Computed values

We ran DFT-PBEsol on Ge5SiN8 (I-4) (+2% biaxial strain in the (001) plane, other dimensions held) and found that its strain-induced change in total energy is 11.88 meV/atom and its average in-plane normal stress (+ tensile, − compressive) is 8.418 GPa.
We ran MACE-MPA-0 (machine-learned potential) on GeSn2N4 (P2_1/m, No. 11) (-2% [001] uniaxial strain) and found that its strain-induced change in total energy is 2.121 meV/atom and its uniaxial stress (+ tensile, − compressive) is -2.192 GPa.
We ran SevenNet-l3i5 (machine-learned potential) on Zn2MgS3 (Cc, No. 9) (+1.8% [001]/[010] shear strain) and found that its strain-induced change in total energy is 0.622 meV/atom and its shear stress is 0.522 GPa.
When Al4Co2RhRu (Pmm2, No. 25) (+1.5% [001] uniaxial strain, lateral dimensions fixed) is calculated with MACE-MPA-0 (machine-learned potential), the strain-induced change in total energy is 2.976 meV/atom and the uniaxial stress (+ tensile, − compressive) is 4.944 GPa.
When tetragonal perovskite TiBaO3 (ε_biax = -3.6% in the (001) plane, all other strains zero) is calculated with RPBE, the strain-induced change in total energy is 41.89 meV/atom and the average in-plane normal stress (+ tensile, − compressive) is -14.81 GPa.
We ran DFT-PBEsol on wurtzite MgTe (ε_biax = -3.6% in the (0001) plane, all other strains zero) and found that its strain-induced change in total energy is 24.21 meV/atom and its average in-plane normal stress (+ tensile, − compressive) is -3.440 GPa.
We ran DFT-PBEsol on a 2D form of ordered Zr0.5Ti0.5Te2 (under an in-plane biaxial strain of +1.5%) and found that its strain-induced change in total energy is 2.717 meV/atom and its average in-plane stress σ_2D (+ tensile, − compressive) is 0.847 N/m.
When M'-type TaYO4 (biaxially strained by -1% in the (100) plane) is calculated with AM05, the strain-induced change in total energy is 2.115 meV/atom and the average in-plane normal stress (+ tensile, − compressive) is -2.840 GPa.
We ran PET-OMat-S (machine-learned potential) on ordered Mg0.5Zn0.5O (Pmmn, No. 59) (ε_biax = +2% in the (010) plane, all other strains zero) and found that its strain-induced change in total energy is 7.984 meV/atom and its average in-plane normal stress (+ tensile, − compressive) is 6.131 GPa.
We ran PET-MAD-S 1.6 (machine-learned potential) on Y3SiN4Br (P-43m, No. 215) (+1.5% [110]/[001] shear strain) and found that its strain-induced change in total energy is 0.621 meV/atom and its shear stress is 0.793 GPa.
When ordered Sn0.5Ge0.5Se0.5Te0.5 (R3m, No. 160) (biaxially strained by -3% in the (0001) plane) is calculated with MACE-MPA-0 (machine-learned potential) (remark: doubtful: it relaxed to a cell whose proportions differ from the given one's by over 8%), the strain-induced change in total energy is 8.051 meV/atom and the average in-plane normal stress (+ tensile, − compressive) is -1.506 GPa.
When a 2D form of PtTe2 (+2.25% uniaxial strain along the shortest lattice vector, other dimensions fixed) is calculated with PET-MAD-S 1.6 (machine-learned potential), the strain-induced change in total energy is 3.764 meV/atom and the 2D uniaxial stress σ (positive in tension) is 1.153 N/m.
We ran DFT-PBEsol on a 2D form of ordered Sn0.5Ge0.5STe0.25Se0.75 (under an in-plane biaxial strain of -0.8%) and found that its strain-induced change in total energy is 1.675 meV/atom and its average in-plane stress σ_2D (+ tensile, − compressive) is -0.803 N/m.
We ran DFT-PBE on B1 LaP (biaxially strained by -1.5% in the (001) plane) and found that its strain-induced change in total energy is 7.492 meV/atom and its average in-plane normal stress (+ tensile, − compressive) is -2.971 GPa.
We ran GFN1-xTB (tight binding) on CSi9 (I-4) (+3% shear strain between [100] and [001]) and found that its strain-induced change in total energy is 3.786 meV/atom and its shear stress is 2.099 GPa.
When ordered PbS0.5Se0.5 (C2/m, No. 12) (biaxially strained by +3% in the (001) plane) is calculated with DFT-r2SCAN, the strain-induced change in total energy is 15.22 meV/atom and the average in-plane normal stress (+ tensile, − compressive) is 2.838 GPa.
When YCo4Ni (P-6m2) (+2.25% shear strain between [11-20] and [0001]) is calculated with SevenNet-0 (machine-learned potential), the strain-induced change in total energy is 1.209 meV/atom and the shear stress is 1.242 GPa.
When Bi2S3 (R-3m, No. 166) (biaxially strained by +0.75% in the (0001) plane) is calculated with r2SCAN+D4, the strain-induced change in total energy is 0.882 meV/atom and the average in-plane normal stress (+ tensile, − compressive) is 0.764 GPa.
When a 2D form of ordered W0.75Mo0.25S1.75Te0.25 (under an in-plane biaxial strain of -1.2%) is calculated with DFT-PBE, the strain-induced change in total energy is 4.662 meV/atom and the average in-plane stress σ_2D (+ tensile, − compressive) is -2.017 N/m.
When Pt3Ti3GeSi2 (P-62m, No. 189) (ε_biax = +2% in the (0001) plane, all other strains zero) is calculated with DFT-r2SCAN, the strain-induced change in total energy is 15.32 meV/atom and the average in-plane normal stress (+ tensile, − compressive) is 7.878 GPa.
We ran DFT-PBE on BaSiN2 (Cmce, No. 64) (+2% [010] uniaxial strain, lateral dimensions fixed) and found that its strain-induced change in total energy is 1.998 meV/atom and its uniaxial stress (+ tensile, − compressive) is 2.071 GPa.
When AgCs2SbCl6 double perovskite (biaxially strained by +1.5% in the (001) plane) is calculated with PET-OMat-S (machine-learned potential), the strain-induced change in total energy is 1.056 meV/atom and the average in-plane normal stress (+ tensile, − compressive) is 0.357 GPa.
We ran SevenNet-l3i5+D3(BJ) (machine-learned potential) on a 2D form of BiSbSe3 (under an in-plane biaxial strain of -1.2%) and found that its strain-induced change in total energy is 1.776 meV/atom and its average in-plane stress σ_2D (+ tensile, − compressive) is -0.842 N/m.
When GeSi2O6 (C222, No. 21) (biaxially strained by +1% in the (001) plane) is calculated with DFT (LDA), the strain-induced change in total energy is 0.878 meV/atom and the average in-plane normal stress (+ tensile, − compressive) is 1.131 GPa.
When a 2D form of GeBiSbTe4 (uniaxial Δa/a_0 = +0.75%, with a the shortest lattice vector) is calculated with PET-MAD-S 1.6 (machine-learned potential), the strain-induced change in total energy is 0.281 meV/atom and the 2D uniaxial stress σ (positive in tension) is 0.523 N/m.
When a 2D form of ordered W0.5Mo0.5Se2 (under an in-plane biaxial strain of +3%) is calculated with Stillinger-Weber (force field), the strain-induced change in total energy is 23.91 meV/atom and the average in-plane stress σ_2D (+ tensile, − compressive) is 3.830 N/m.
When Ba3ZrTi2O9 (Pmm2) (+2.25% shear strain between [010] and [100]) is calculated with DFT-PBE (remark: doubtful: the cell may not be fully relaxed), the strain-induced change in total energy is 2.246 meV/atom and the shear stress is 2.279 GPa.
When ordered Cd0.25Zn0.5Hg0.25Se0.5Te0.5 (Cmm2, No. 35) (+4.5% [010]/[100] shear strain) is calculated with DFT-r2SCAN, the strain-induced change in total energy is 2.241 meV/atom and the shear stress is 0.535 GPa.
We ran PET-OMat-S (machine-learned potential) on SrEuAl8 (Cmmm) (-4.5% biaxial strain in the (001) plane, other dimensions held) and found that its strain-induced change in total energy is 44.08 meV/atom and its average in-plane normal stress (+ tensile, − compressive) is -8.072 GPa.
We ran PET-OMat-S (machine-learned potential) on zircon-type VLuO4 (+4.5% [001] uniaxial strain, lateral dimensions fixed) and found that its strain-induced change in total energy is 21.23 meV/atom and its uniaxial stress (+ tensile, − compressive) is 10.75 GPa.
We ran PET-MAD-S 1.6+D3(BJ) (machine-learned potential) on CdI2-type HfS2 (biaxially strained by -2% in the (0001) plane) and found that its strain-induced change in total energy is 9.704 meV/atom and its average in-plane normal stress (+ tensile, − compressive) is -3.619 GPa.
We ran EAM (force field) on FeCo2Pd (P4mm) (+2.4% biaxial strain in the (110) plane) and found that its strain-induced change in total energy is 7.295 meV/atom and its average in-plane normal stress (+ tensile, − compressive) is 3.660 GPa.